| compound | space group | system | experiment | theory | remark | result |
|---|---|---|---|---|---|---|
| HfPdFeGa | F-43m, #216 | - | - | SCAN | not the ground state; doubtful: it includes the strain energy of another functional's geometry | formation energy -0.54 eV/atom |
| Sb2STe2 | P2/m, #10 | - | - | r2SCAN+rVV10 | - | volume 30.2 Å³/atom |
| CuHg2AlTe4 | Pmn21 | - | - | PET-OMAD-S+D3(BJ) (machine-learned potential) | - | shear modulus (Hill average) 15.85 GPa; Young's modulus (Hill average) 43.18 GPa; Poisson's ratio (Hill average) 0.362; longitudinal speed of sound in a polycrystal 3.222 km/s; transverse speed of sound in a polycrystal 1.497 km/s; elastic Debye temperature 162.6 K |
| B20-type MnGe | - | +2% biaxial strain in the (111) plane | unstrained MnGe (B20, P213): saturation moment per atom = 0.95 μB (in a saturating field, 5 K, approximate; field-induced technical saturation above about 13 T, helimagnet, magnetization curves) | GGA-PBEsol | - | net magnetic moment 0.96 μB/atom |
| Ge5Si7C4 | Pm | -1% uniaxial strain along [001] | - | r²SCAN | - | volume 15.5 Å³/atom |
| Cu2ZnGeTe4 | Ama2, #40 | +0.75% uniaxial strain along [010] | - | r²SCAN | - | energy relative to the unstrained cell 0.312 meV/atom; uniaxial stress, positive in tension 0.501 GPa |
| spinel Si3N4 | - | -0.8% uniaxial strain along [110] | - | PET-OMAD-S (machine-learned potential) | - | energy relative to the unstrained cell 1.022 meV/atom; uniaxial stress, positive in tension -4.963 GPa |
| Co2Ni | P-3m1, #164 | - | - | GGA-PBEsol | - | density 9.420 g/cm³; mean distance to the nearest neighbour 2.427 Å; lattice constant a 2.447 Å; lattice constant c 6.002 Å; mean distance from the Ni site to its 12 nearest neighbours 2.456 Å |